First-principles data

According to transition-state theory on rev-vdW-DF2//r2SCAN+rVV10, the reaction Mo(CO)6 → Mo(CO)5* + CO* at a full inhibitor layer of aniline (bound by aniline → C6H6N* + ½ H2; 2.7 per nm²), less one molecule per cell, on clean W(110) (1.48 nm² cell, gas at 10 Pa) (remark: not checked against measurements; an upper limit; with estimated vibrations) has a log10 of the reactive sticking probability at 250 °C of 0.0.

At the rev-vdW-DF2//r2SCAN+rVV10 level, H2 adsorbed on methylated amorphous SiO2 (a model of SiOCH), with 2.8 Si-CH3 and 1.4 OH per nm², carrying the product of O-H* + Mo(cht)(CO)3 → O-Mo(CO)3(cht·H)* (1.45 nm² cell) (remark: not checked against measurements; one patch of a glass that a learned potential made; the precursor's own reaction is doubtful; the slab may have a lower form) shows a molecular adsorption energy (negative if bound) of -0.08 eV.

According to r2SCAN+rVV10, the reaction Ru(PhEt)(Et-chd) → Ru(PhEt)* + Et-chd* (Ru(PhEt)(Et-chd) = (1-ethyl-1,4-cyclohexadiene)(ethylbenzene)ruthenium) at a full inhibitor layer of acetic acid (bound by AcOH → C2H3O2* + ½ H2; 6.7 per nm²) on clean Cu(111) (1.48 nm² cell) (remark: not checked against measurements; a surface atom is drawn up, over an unknown barrier; from a constrained structure, not a true saddle) has a ΔE‡ relative to the separated reactants of 2.54 eV, an activation barrier relative to the adsorbed state of 3.14 eV and a transition-state destabilization by the inhibitor (positive if raised), inhibited minus uninhibited surface at their respective best sites of 2.81 eV.

At the transition-state theory on r2SCAN+rVV10 level, the reaction O-[C4H12NSi]* + Hf(OiPr)4 → O-Hf(OiPr)3* + [C4H12NSi]OiPr (Hf(OiPr)4 = tetraisopropoxohafnium) at a full inhibitor layer of bis(dimethylamino)dimethylsilane (bound by SiMe2(NMe2)2 + H* → SiC4H12N* + C2H7N; 1.7 per nm²), less one molecule per cell, on amorphous HfO₂ with 6.7 OH/nm² (1.19 nm² cell, gas at 10 Pa) (remark: not checked against measurements; crowded by its periodic images; one patch of a glass that a learned potential made; with estimated vibrations) shows a base-10 logarithm of the per-site net rate in s⁻¹ at 150 °C, assuming no competing reactions of -5.4, a base-10 logarithm of the per-site net rate in s⁻¹ at 250 °C, assuming no competing reactions of -4.2 and a base-10 logarithm of the per-site net rate in s⁻¹ at 350 °C, assuming no competing reactions of -4.6.

According to transition-state theory on HSE06-D3(BJ)//r2SCAN+rVV10, the reaction N-H* + Hf(NMe2)4 → N-Hf(NMe2)3* + HNMe2 (Hf(NMe2)4 = tetrakis(dimethylamido)hafnium) at a full inhibitor layer of benzoic acid (bound by PhCOOH + NH2* → C7H5O2* + NH3; 4.3 per nm²) on NH₂/NH-terminated amorphous Si₃N₄ (4.3 NH₂/nm², 4.3 NH/nm²) (1.16 nm² cell, gas at 10 Pa) (remark: not checked against measurements; from a constrained structure, not a true saddle; its edge-sharing tetrahedra may be unusually reactive; one patch of a glass that a learned potential made; the slab has a lower form; with estimated vibrations) has an Arrhenius activation energy for reaction from the adsorbed state (250 °C) of 8.49 eV, a log10(k/s⁻¹) from the adsorbed state at 250 °C of -73.2 and a log10 of the reactive sticking probability at 250 °C of -85.7.

According to optB88-vdW//r2SCAN+rVV10, RuO4 adsorbed on a full inhibitor layer of butanal (bound by butanal → C4H7O* + ½ H2; 5.6 per nm²), less one molecule per cell, on clean TiN (100) facet (1.78 nm² cell) (remark: not checked against measurements) has a molecular adsorption energy (negative if bound) of -2.41 eV.

According to r2SCAN+rVV10, the reaction [C8H17S]* + Hf(NMe2)4 → NMe2* + [C8H17S]Hf(NMe2)3 (Hf(NMe2)4 = tetrakis(dimethylamido)hafnium) at a full inhibitor layer of 1-octanethiol (bound by OctSH → C8H17S* + ½ H2; 5.7 per nm²) on clean Ru(0001) (1.57 nm² cell) (remark: not checked against measurements; an inhibitor lifts off the surface, over an unknown barrier; from a constrained structure, not a true saddle) has a ΔE‡ relative to the separated reactants of 7.58 eV and an activation barrier relative to the adsorbed state of 8.08 eV.

At the rev-vdW-DF2//r2SCAN+rVV10 level, the reaction MoCl5 → MoCl4* + Cl* at a full inhibitor layer of ethanol (bound by EtOH → C2H5O* + H*; 5.1 per nm²) on bare C54-TiSi2(001) (1.57 nm² cell) (remark: not checked against measurements; the inhibitors move aside, over an unknown barrier; the slab has a lower form) shows a reaction energy to the adsorbed products, relative to the separated reactants of -1.74 eV.

According to transition-state theory on rev-vdW-DF2//r2SCAN+rVV10, the reaction Si-H* + RuO4 → Si-(RuO4·H)* on Si(110):H with one Si–H bond per top-layer atom (1.25 nm² cell, gas at 10 Pa) (remark: this method missed its lab check on sticking probabilities; a lower path may exist; a lower, reacted state exists; an electron probably moves on adsorption) has an Arrhenius activation energy for reaction from the adsorbed state (250 °C) of 0.08 eV and a log10(k/s⁻¹) from the adsorbed state at 250 °C of 11.1.